Simulation summary

compound	symmetry	system	functional	result	experiment
Mg3ZnO4	C2/m	-	DFT (PBE)	shear modulus (Hill average) 107.2 GPa; Young's modulus (Hill average) 259.6 GPa	-
CdSnCu2S4	C2	-	r2SCAN+D3(BJ)	calculated band gap 0.00 eV	CdSnCu2S4 (tetragonal, I-42m): band gap 1.4 eV
Cd2GeHfO6	R3, no. 146	at 4 GPa	DFT (PBEsol)	calculated smallest direct gap 2.217 eV	-
Pb4Se5Sn	I4/mmm, no. 139	+1% biaxial strain in the (001) plane	LAK	volume 31.5 Å³/atom	-